Simulation summary

Task: estimate the r²SCAN+rVV10 result for 2H-VS2 (P63/mmc).
Answer: largest atom-resolved magnetic moment 0.92 μ_B, μ_0M_s 0.00 T and E(lowest non-FM order) − E(FM) -1 meV per magnetic atom

Q: What does r²SCAN+U give for FeV2O6 (C2/c)?
A: The largest atom-resolved magnetic moment is 3.44 μ_B, the μ_0M_s is 0.00 T and the E(lowest non-FM order) − E(FM) is -1 meV per magnetic atom.

Q: What does r²SCAN give for ReGe53 (F-43m)?
A: The largest atom-resolved magnetic moment is 0.51 μ_B, the μ_0M_s is 0.01 T, the absolute spin polarisation at the Fermi level is 81 % and the E(lowest non-FM order) − E(FM) is 10 meV per magnetic atom.

Task: estimate the HSE result for Ba2La4CuPtO10 (Cmmm) (remark: the magnetic order is undecided).
Answer: largest atom-resolved magnetic moment 0.68 μ_B, μ_0M_s 0.04 T and E(lowest non-FM order) − E(FM) 0.0 meV per magnetic atom

Task: estimate the r²SCAN result for Ti12Ga3Ge (Pmmm) (remark: the magnetic order is undecided).
Answer: largest atom-resolved magnetic moment 0.65 μ_B, μ_0M_s 0.06 T and absolute spin polarisation at the Fermi level 14 %

Q: What does r²SCAN+rVV10 give for PrMnO4 (P21/c) (remark: 4f moments left out; the magnetic order is undecided)?
A: The largest atom-resolved magnetic moment is 1.47 μ_B, the μ_0M_s is 0.29 T and the E(lowest non-FM order) − E(FM) is -1 meV per magnetic atom.

Q: What does r²SCAN+rVV10 give for Mn7InN2 (P4/mmm) (remark: the magnetic order is undecided)?
A: The largest atom-resolved magnetic moment is 4.00 μ_B, the μ_0M_s is 0.23 T, the absolute spin polarisation at the Fermi level is 23 % and the E(lowest non-FM order) − E(FM) is -83 meV per magnetic atom.

Q: What does r²SCAN give for VO (Pmmn)?
A: The largest atom-resolved magnetic moment is 2.05 μ_B, the μ_0M_s is 0.00 T and the E(lowest non-FM order) − E(FM) is -455.4 meV per magnetic atom.

Task: estimate the r²SCAN result for Sc8CoNi2 (C2/m) (remark: the magnetic order is undecided).
Answer: largest atom-resolved magnetic moment 1.08 μ_B, μ_0M_s 0.01 T, absolute spin polarisation at the Fermi level 22 % and E(lowest non-FM order) − E(FM) 1 meV per magnetic atom

Task: estimate the r²SCAN result for Ti3Ta (Fm-3m).
Answer: largest atom-resolved magnetic moment 0.98 μ_B, μ_0M_s 0.23 T and absolute spin polarisation at the Fermi level 13 %

Task: estimate the r²SCAN+U result for Rb3FeO3 (C2/m).
Answer: largest atom-resolved magnetic moment 3.66 μ_B, μ_0M_s 0.00 T and E(lowest non-FM order) − E(FM) -45 meV per magnetic atom

Q: What does r²SCAN give for Co2RuPb3 (Pmma)?
A: The largest atom-resolved magnetic moment is 1.89 μ_B, the μ_0M_s is 0.42 T, the absolute spin polarisation at the Fermi level is 29 % and the E(lowest non-FM order) − E(FM) is 26 meV per magnetic atom.